Compound & Space group & observed & Method & Remark & Result \\
\hline
Fe31Pd32Si & I4/mmm, No. 139 & - & DFT-r2SCAN & - & maximum magnetic moment on an individual atom 3.32 Bohr magnetons; magnetization 1.45 T; absolute DOS spin polarization at EF 57 %; energetic preference for ferromagnetism over the lowest-lying alternative ordering 26 meV per magnetic atom \\
CuNiPdO4 & Imma, No. 74 & - & r2SCANh & - & maximum magnetic moment on an individual atom 1.61 Bohr magnetons; magnetization 0.00 T; energetic preference for ferromagnetism over the lowest-lying alternative ordering -55 meV per magnetic atom \\
K2Mn3I8 & R-3m, No. 166 & - & r2SCAN+U+rVV10 & the magnetic order is undecided & maximum magnetic moment on an individual atom 4.64 Bohr magnetons; magnetization 0.35 T; energetic preference for ferromagnetism over the lowest-lying alternative ordering 0.0 meV per magnetic atom \\
Gd5Pd2Sb & I4/mcm, No. 140 & - & DFT-r2SCAN & - & maximum magnetic moment on an individual atom 7.36 Bohr magnetons; magnetization 2.17 T; absolute DOS spin polarization at EF 43 %; energetic preference for ferromagnetism over the lowest-lying alternative ordering 13 meV per magnetic atom \\
NaV3O7 & Pnma & - & r2SCANh & - & maximum magnetic moment on an individual atom 0.68 Bohr magnetons; magnetization 0.00 T; energetic preference for ferromagnetism over the lowest-lying alternative ordering -4 meV per magnetic atom \\
Sc2Mn4Al3C3 & C2/c, No. 15 & - & r2SCAN+rVV10 & the magnetic order is undecided & maximum magnetic moment on an individual atom 2.18 Bohr magnetons; magnetization 0.10 T; absolute DOS spin polarization at EF 12 %; energetic preference for ferromagnetism over the lowest-lying alternative ordering -44 meV per magnetic atom \\
Co2Se2ICl & Pmm2 & - & r2SCAN+rVV10 & the magnetic order is undecided & maximum magnetic moment on an individual atom 0.28 Bohr magnetons; magnetization 0.00 T; absolute DOS spin polarization at EF 0.00 %; energetic preference for ferromagnetism over the lowest-lying alternative ordering -2 meV per magnetic atom \\
MnRh2Se4 & C2/m, No. 12 & - & r2SCAN+rVV10 & - & maximum magnetic moment on an individual atom 4.17 Bohr magnetons; magnetization 0.00 T; energetic preference for ferromagnetism over the lowest-lying alternative ordering -42 meV per magnetic atom \\
GdI2 & P63/mmc & saturation moment per atom = 2.44 μB (bulk) & r2SCAN+rVV10 & the magnetic order is undecided & maximum magnetic moment on an individual atom 7.41 Bohr magnetons; magnetization 0.00 T; energetic preference for ferromagnetism over the lowest-lying alternative ordering 0.0 meV per magnetic atom \\
Ta2Mn3Ir & R-3m, No. 166 & - & DFT-r2SCAN & - & maximum magnetic moment on an individual atom 2.95 Bohr magnetons; magnetization 0.00 T; absolute DOS spin polarization at EF 0.00 %; energetic preference for ferromagnetism over the lowest-lying alternative ordering -63 meV per magnetic atom \\
Dy2BiFeO7 & Imma, No. 74 & - & r2SCAN+U & 4f moments left out & maximum magnetic moment on an individual atom 3.99 Bohr magnetons; magnetization 0.00 T; energetic preference for ferromagnetism over the lowest-lying alternative ordering -71 meV per magnetic atom \\
Ag8In7WTe8Se8 & C2, No. 5 & - & r2SCAN+rVV10 & - & maximum magnetic moment on an individual atom 0.57 Bohr magnetons; magnetization 0.00 T; absolute DOS spin polarization at EF 0.00 %; energetic preference for ferromagnetism over the lowest-lying alternative ordering -5 meV per magnetic atom \\
Ba24Sr11TiO36 & P1 & - & DFT-r2SCAN & the magnetic order is undecided & maximum magnetic moment on an individual atom 0.49 Bohr magnetons; magnetization 0.01 T; absolute DOS spin polarization at EF 9 %; energetic preference for ferromagnetism over the lowest-lying alternative ordering 3 meV per magnetic atom \\
FePd2Au & P4/mmm, No. 123 & - & DFT-r2SCAN & - & maximum magnetic moment on an individual atom 3.57 Bohr magnetons; magnetization 0.00 T; absolute DOS spin polarization at EF 0.00 %; energetic preference for ferromagnetism over the lowest-lying alternative ordering -74 meV per magnetic atom \\
CuMg3O4 & I4/mcm, No. 140 & - & DFT-r2SCAN & - & maximum magnetic moment on an individual atom 0.55 Bohr magnetons; magnetization 0.00 T; energetic preference for ferromagnetism over the lowest-lying alternative ordering -61 meV per magnetic atom \\
Hf2NbMn8Al & P3m1, No. 156 & - & DFT-r2SCAN & - & maximum magnetic moment on an individual atom 3.03 Bohr magnetons; magnetization 0.00 T; absolute DOS spin polarization at EF 0.00 % \\